First-principles data

According to HSE06, a Mg-vacancy complex (MgC–VC) in diamond (carbon) (charge -2, spin 1, about D3d symmetry, nucleus: Mg with 6 C at 2.06 to 2.07 Å, part of the defect, 2.06 Å from the atom with the most spin) (remark: the isotropic part lacks core polarization) has a ²⁵Mg HFC principal component Aii (smallest in magnitude) of 10.4 MHz, a ²⁵Mg principal hyperfine coupling constant of intermediate magnitude of 11.1 MHz and a largest-magnitude ²⁵Mg A-tensor eigenvalue of 11.1 MHz.

According to HSE06, a Mg substitutional on Zr paired with a N substitutional on O (MgZr–NO) in monoclinic zirconia (charge 0, spin 1/2, on the O site with 3 Zr at a mean 2.09 Å, about C1 symmetry, nucleus: Mg with 6 O at 2.01 to 2.30 Å and 1 N at 2.39 Å, part of the defect, 2.39 Å from the atom with the most spin) (remark: the isotropic part lacks core polarization) has a ²⁵Mg HFC principal component Aii (smallest in magnitude) of 2.35 MHz, a ²⁵Mg principal hyperfine coupling constant of intermediate magnitude of 2.93 MHz and a largest-magnitude ²⁵Mg A-tensor eigenvalue of 3.43 MHz.